First-principles data

At the DFT-PBEsol level, orthorhombic CaPdAu in Imma, no. 74 shows a lowest optical phonon at the zone centre (negative if imaginary) of 58.49 cm⁻¹, an electron-phonon coupling constant λ of 0.147 and an electrons' mean free path at 300 K of 19.75 nm.